| Formula | Symmetry | Method | Result | experiment |
|---|---|---|---|---|
| Na₂Pd₆P(110) surface | Fm-3m | r²SCAN | surface energy 1.3 J/m2 | - |
| SrCrF₄ | I4/mcm | r2SCAN+U | density 4.07 g/cm³; energy above competing phases -6 meV/atom | SrCrF4 (I-4c2): density 4.11 g/cm³ (direct density measurement) |
| defect chalcopyrite CdGa2Te4 | I-4 | HSE | computed band gap 2.0 eV | - |
| Ta₂Se | P4/nmm | vdW-DF3-opt2 | magnetic moment 0.0 μB/atom | - |
| Nb8RhSi2Sb4 | I-42m | r2SCAN, from the optical spectrum | plasma energy of the free electrons 2.80 eV | - |
| InSbTe₄ | C2/m | vdW-DF-cx | volume 35 Å³/atom | - |
| åkermanite-type Sr₂CoSi₂O₇ | - | r2SCAN+U | largest longitudinal piezoelectric strain coefficient 0.056 pC/N; largest longitudinal piezoelectric stress coefficient 0.00 C/m²; largest transverse coefficient e31,f of a clamped film 0.10 C/m²; hydrostatic piezoelectric coefficient 0.0 pC/N; largest piezoelectric shear coefficient 1.9 pC/N | - |
| La4IrAl | F-43m | r²SCAN | volume 30 Å³/atom | - |